Simulation summary

LDA gives O_F in tetragonal SrY2F8 (P4/mmm) (1 in 24) a total spin moment ms of the cell of 1 Bohr magnetons and a largest on-site spin moment of 0.843 Bohr magnetons. LDA gives Ge substituting for In (site 1 of 4) in In4Al3P6As (R3m) (1 in 12) (remark: doubtful) a total spin moment ms of the cell of 0.000 Bohr magnetons and a largest on-site spin moment of 0.000 Bohr magnetons. PBEsol predicts that Lu substituting for Ba in BaTiO3 (Amm2) (25% Lu) (remark: doubtful) has a total spin moment ms of the cell of 0.444 Bohr magnetons and a largest on-site spin moment of 0.090 Bohr magnetons. PBEsol gives Zn_Ni in rhombohedral Ba3NiO4 (R-3c) (1 in 4) a total spin moment ms of the cell of 6 Bohr magnetons and a largest on-site spin moment of 1.231 Bohr magnetons. r²SCAN+D3(BJ) predicts that Ta_Te in beta-TeO3 (1 in 8) has a total spin moment ms of the cell of 1 Bohr magnetons and a largest on-site spin moment of 0.056 Bohr magnetons. GAM predicts that O_F (next to 1 Zn) in tetragonal Fr2ZnF4 (I4/mmm) (1 in 20) has a total spin moment ms of the cell of 1 Bohr magnetons and a largest on-site spin moment of 0.753 Bohr magnetons. rMS-RPBEl gives a neutral Cu vacancy in KCuH2 (C2/m) (32-atom cell) (remark: doubtful: the moment doesn't fit the electron count, so bands are partly filled on this k-mesh) a total spin moment ms of the cell of 0.558 Bohr magnetons and a largest on-site spin moment of 0.156 Bohr magnetons. vdW-DF2 predicts that Ga_Co in tetragonal Ru2Ir9Co (P4/mmm) (1 in 4) (remark: doubtful) has a total spin moment ms of the cell of 0.762 Bohr magnetons and a largest on-site spin moment of 0.762 Bohr magnetons. r²SCAN-L gives Sc_Nb in rhombohedral KNbO3 (R3m) (1 in 7) (remark: doubtful) a total spin moment ms of the cell of 2 Bohr magnetons. r²SCAN gives a neutral Si vacancy in Na4BeAlSi4O12Cl (I-4) (46-atom cell) a total spin moment ms of the cell of 4 Bohr magnetons and a largest on-site spin moment of 1.003 Bohr magnetons. mBEEF predicts that Fe_Mn in stannite-type CuMn2InSe4 (I-42m) (1 in 8) has a total spin moment ms of the cell of 1 Bohr magnetons and a largest on-site spin moment of 4.368 Bohr magnetons. r²SCAN+rVV10 predicts that Cr_Ge in rhombohedral MgLa2GeO6 (R-3) (1 in 4) has a total spin moment ms of the cell of 2 Bohr magnetons and a largest on-site spin moment of 1.779 Bohr magnetons.